| compound | symmetry | functional | remark | result |
|---|---|---|---|---|
| RbAsTe2 | R3m, No. 160 | PBEsol | - | average volume per atom 32.8 Å3/atom |
| SnGeSe4 | I-4 | PBEsol | without LO-TO splitting | highest phonon wavenumber at q = 0 (without LO–TO splitting) 278 cm⁻¹ |